When Mg on the Hf site complexed with N on the O site (Mg_Hf–N_O) in monoclinic hafnium(IV) oxide (charge +2, spin 1/2, on the O site with 3 Hf at a mean 2.08 Å, about C1 symmetry, nucleus: O with 1 N at 1.36 Å and 2 Hf at 2.15 to 2.26 Å, 1.36 Å from the atom with the most spin) is calculated with HSE06, the isotropic ¹⁷O hyperfine coupling a is -11.8 MHz, the axial ¹⁷O hyperfine coupling b (A∥ = a + 2b) is -23.7 MHz, the quadrupole coupling eQVzz/h of ¹⁷O is -11.8 MHz, the field-gradient asymmetry η is 0.54, the net spin on the atom (in its Voronoi cell) is 0.130 electrons and the net s spin on the atom (in its PAW sphere) is 0.002 electrons.
When a C interstitial defect (Cᵢ) in corundum (aluminum(III) oxide) (charge +3, spin 1/2, about C1 symmetry, nucleus: O with 1 C at 1.36 Å and 3 Al at 1.91 to 2.17 Å, 1.36 Å from the atom with the most spin) is calculated with DD-PBE0 on HSE06 geometries (remark: a lower, rearranged state exists), the isotropic ¹⁷O hyperfine coupling a is -35.7 MHz, the axial ¹⁷O hyperfine coupling b (A∥ = a + 2b) is -15.5 MHz, the quadrupole coupling eQVzz/h of ¹⁷O is -7.62 MHz and the net spin on the atom (in its Voronoi cell) is 0.077 electrons.
When C on the O site complexed with a Cu interstitial defect (C_O–Cuᵢ) in α-quartz silicon(IV) oxide (charge +1, spin 1, about C1 symmetry, nucleus: O with 2 Si at 1.61 to 1.62 Å, 2.7 Å from the atom with the most spin) is calculated with r2SCAN on HSE06 geometries (remark: the ground state is unsure; in a test radical the isotropic part was over 25% off the all-electron value), the isotropic ¹⁷O hyperfine coupling a is -12.8 MHz and the axial ¹⁷O hyperfine coupling b (A∥ = a + 2b) is -2.63 MHz.
We ran r2SCAN on HSE06 geometries on Mg on the Zn site complexed with the Zn vacancy (Mg_Zn–V_Zn) in InGaZnO₄ (indium gallium zinc oxide) [P2/m] (Ga and Zn ordered in rows, charge -1, spin 1/2, about C1 symmetry, nucleus: O with 2 Ga at 1.87 to 2.15 Å and 2 Zn at 2.00 to 2.03 Å, 2.53 Å from the atom with the most spin) (remark: this charge is never the stable one; in a test radical the isotropic part was over 25% off the all-electron value) and found that its isotropic ¹⁷O hyperfine coupling a is -10.9 MHz and its axial ¹⁷O hyperfine coupling b (A∥ = a + 2b) is -14.9 MHz.